First-principles data

Calculations on an O atom (bonded to 4 In at 2.19 to 2.27 Å) in am-In$_{2}$O$_{3}$ (quenched, defect-free, sample ID 5) with LAK on r²SCAN geometries (remark: such values missed their lab check; a learned potential made the glass) yield a quadrupole coupling C_Q of ¹⁷O of 0.76 MHz.
Calculations on an O atom (bonded to 1 Ga and 2 Zn; to 1 In, 1 Ga and 2 Zn without the defect; 3.07 Å from the defect) at two interstitial H from a split H2 (charge 0; as one H on metal and a hydroxyl; the metals nearest to either H are Zn at 1.7 Å, Zn at 1.8 Å, Zn at 2.2 Å, In at 2.6 Å and In at 2.8 Å) in amorphous In-Ga-Zn-O (In:Ga:Zn = 2:1:3) with LAK on r²SCAN geometries (remark: such values missed their lab check; a learned potential made the glass) yield a quadrupole coupling C_Q of ¹⁷O of 1.86 MHz.
Calculations on an O atom (bonded to 2 In, 1 Ga and 1 Zn; 3.84 Å from the defect) at an O vacancy (charge +2; the missing O was bonded to 2 In, 1 Ga and 1 Zn; nearest metals In at 2.3 Å, In at 2.3 Å, Ga at 2.3 Å, Zn at 2.4 Å and Ga at 3.6 Å) in amorphous In-Ga-Zn-O (In:Ga:Zn = 3:2:1) with HSE06 on r²SCAN geometries (remark: such values missed their lab check; a learned potential made the glass; includes a lasting rearrangement of the glass) yield a quadrupole coupling C_Q of ¹⁷O of -3.39 MHz.
Calculations on an O atom (bonded to 3 Ga; 3.70 Å from the defect) at an O vacancy holding one H (charge -1; as H on metal; the missing O was bonded to 2 Ga and 1 Zn; nearest metals Ga at 1.6 Å, Zn at 1.8 Å, Ga at 3.1 Å, Zn at 3.4 Å and Ga at 3.5 Å) in amorphous Ga-Zn mixed oxide with a molar Ga-to-Zn ratio of 2:1 with LAK on r²SCAN geometries (remark: such values missed their lab check; a learned potential made the glass; metals trap two of the electrons) yield a quadrupole coupling C_Q of ¹⁷O of 4.54 MHz.